| Formula | Space group | Functional | Energy width ΔE of the hyperbolic window [eV] | avg. Im ε_inter for λ from 800 to 2500 nm |
|---|---|---|---|---|
| AgZn2In2 | P4/mbm | r²SCAN | 0.00 | 60 |
| calcium nickel arsenide (CaNiAs₂) | I4/mmm | r²SCAN | 0.28 | 33 |
| intermetallic SrAu₃Sn₃ | Pmmn | r²SCAN | 0.00 | 50 |
| intermetallic La₆PdAg₅ | Cmmm | r²SCAN | 0.00 | 22 |
| intermetallic Ni₂CuZn | Cm | r²SCAN | 0.00 | 35 |
| intermetallic Pt₆AuSn | P4/mmm | r²SCAN | 0.00 | 43 |
| Rh4Pd | Immm | r²SCAN | 0.00 | 82 |
| intermetallic AgZnAl₆ | Amm2 | r²SCAN | 0.00 | 44 |
| intermetallic La₅Ni₆Al₁₁ | Cmmm | r²SCAN | 0.00 | 42 |
| intermetallic Zn₅Ga₂ | I4/mmm | r²SCAN | 0.00 | 76 |
| intermetallic Sc₅Pd₄Zn | P4/mmm | r²SCAN | 0.00 | 17 |
| Ge₂La₃Si₄ | C2/m | r²SCAN | 0.00 | 35 |
| intermetallic Sr₂Cu₃Au | Fmmm | r²SCAN | 0.00 | 19 |
| calcium rhodium aluminum silicide (Ca₂Rh₄AlSi₃) | P4̄m2 | r²SCAN | 0.00 | 44 |
| ScAgZn11 | C2/m | r²SCAN | 0.00 | 43 |
| Sr2Zn5Ga | Cmcm | r²SCAN | 0.00 | 48 |
| intermetallic La₂Mg₄CuAg | Amm2 | r²SCAN | 0.00 | 40 |
| intermetallic LaPdAg | Pnma | r²SCAN | 0.00 | 36 |
| intermetallic ScHf₄Zr₄ | I4/mmm | r²SCAN | 0.00 | 37 |
| intermetallic Li₅ScSn₆ | P2/m | r²SCAN | 0.00 | 48 |
| Rh3Zn | Cmmm | r²SCAN | 0.00 | 70 |
| YScNi2Zn | Imm2 | r²SCAN | 0.00 | 36 |
| Ba2Mg6Zn | C2/m | r²SCAN | 0.00 | 46 |
| strontium niobium selenide (SrNb₃Se₆) | P6₃/mcm | r2SCAN+rVV10 | 0.08 | 0.04 |